DFT results

We ran r2SCAN+rVV10 on Na3TaSe2S2 in #42 and found that its mean electron effective mass is 1.70 m_e.
When La2MgMoO6 in #14 is calculated with HSE06, the calculated band gap is 1.86 eV.
When BaCa2MgTe4 in #63 is calculated with r2SCAN+SOC, the valence spin splitting is 0.00 meV, the valence spin splitting coefficient α is 0.00 eV Å, the conduction spin splitting is 0.00 meV and the conduction spin splitting coefficient α is 0.00 eV Å.
We ran r²SCAN on LaCu3Zn2 in #65 and found that its mean Bader basin volume (La) is 21.7 Å³, its mean Bader basin volume (Cu) is 15.1 Å³ and its mean Bader basin volume (Zn) is 15.9 Å³.
When LaTaNbRu2 in I-4m2 is calculated with r²SCAN, the unscreened plasma energy of free electrons is 3.60 eV, the least unscreened plasma energy over polarisations is 3.02 eV, the lowest plasmon is 13.19 eV, the sunlight absorbed by an opaque piece is 45 %, the daylight through a 10 nm film is 21 % and the width of hyperbolic range is 0.00 eV.
We ran r²SCAN on Y2Rh5P2 in P4/mmm and found that its permittivity at 633 nm (ε1) is -0.97 and its permittivity at 633 nm (ε2) is 25.
When CoIr5 in #12 is calculated with r²SCAN, the states at Fermi level with spin-orbit coupling is 0.91 per eV per atom and the cohesive energy with spin-orbit coupling is 6.09 eV/atom.
We ran r²SCAN on BaPaMoO6 in #163 and found that its volume is 16.9 Å³/atom.
We ran r2SCAN+U on MgFeRhO4 in #91 and found that its elastic constant (C11) is 259 GPa, its elastic constant (C12) is 126 GPa, its elastic constant (C13) is 153 GPa, its elastic constant (C33) is 246 GPa, its elastic constant (C44) is 72.2 GPa and its elastic constant (C66) is 41.9 GPa.
We ran r2SCAN+rVV10 on Cs2ZnPo2 in Ibam and found that its nearest neighbours (Zn–Po) is 2.79 Å and its nearest neighbours (Cs–Zn) is 3.83 Å.
When the 121Sb Mössbauer spectrum of Ca6SbAs3 in Cmc21 is calculated with r2SCAN+rVV10, the isomer shift against InSb (Sb) is 1.17 mm/s, the quadrupole coupling (Sb) is -6.44 mm/s, the field gradient Vzz (Sb) is 14.7 ×10²¹ V/m² and the field gradient's asymmetry (Sb) is 0.62.
We ran r²SCAN on YbNi4B in P6/mmm and found that its electrons per atom (filled shells, B 2p) is 2.6 and its band centre from the Fermi level (filled shells, B 2p) is -4.43 eV.